Within PBEsol, rhombohedral ZnSnBi$_{2}$ [#160] is found to have a DOS near E$_{F}$ (about ±0.2 eV) of 0.160 states/eV per atom and a mean Fermi velocity ⟨v$_{F}$⟩ of 6.172 10⁵ m/s.